Computed values

Crystal, System, Method, Remark, Bader charge of the attacked As [e], Bader charge of the leaving As [e], Bader charge of the molecule's F [e], Bader charge of the transferred H [e]
amorphous phase of As2Se3, "reaction As-As + HF → As-F + H-As of one molecule with one As-As bond, at one 2.51 Å bond picked as typical, with the attacked As bonded to 2 Se and 1 As, and the leaving As to 2 Se and 1 As at angles of 94° and 101° to the bond, at the transition state", r2SCAN+rVV10, a learned potential made the glass; the highest of 3 saddles; a higher saddle may lie on the way, 0.62, 0.74, -0.74, -0.17